NaSbSe2 [C2/c] by DD-r2SCANH with spin-orbit coupling → excess of the least direct gap over the band gap by DD-r2SCANH 0.02 eV